DFT results

1. HNMe2 adsorbed on Co(0001), with a full layer of H in fcc hollows, coverage 1.19 per nm², intact: r2SCAN+rVV10 (remark: at best metastable, as a reacted form is lower in r2SCAN+rVV10) shortest adsorbate–surface N–Co distance 2.43 Å, largest change in C-N bond length on adsorption 0.011 Å